* BaNbF₇ (#11), electrons as charge carriers: HSE06 with spin–orbit coupling (remark: The electrons are so heavy that they may hop rather than move in bands, which the calculation assumes) thermoelectric power (TEP) at 300 K with doping of 1e+18 per cubic centimetre -791 μV K⁻¹, thermoelectric power (TEP) at 300 K with doping of 1e+19 per cubic centimetre -592 μV K⁻¹, thermoelectric power (TEP) at 300 K with doping of 1e+20 per cubic centimetre -394 μV K⁻¹, thermoelectric power (TEP) at 300 K with doping of 1e+21 per cubic centimetre -194 μV K⁻¹
* Hf3GeO8 (I-42m), holes: HSE06 with spin–orbit coupling thermoelectric power (TEP) at 300 K with doping of 1e+18 per cubic centimetre 677 μV K⁻¹, thermoelectric power (TEP) at 300 K with doping of 1e+19 per cubic centimetre 480 μV K⁻¹, thermoelectric power (TEP) at 300 K with doping of 1e+20 per cubic centimetre 288 μV K⁻¹, thermoelectric power (TEP) at 300 K with doping of 1e+21 per cubic centimetre 141 μV K⁻¹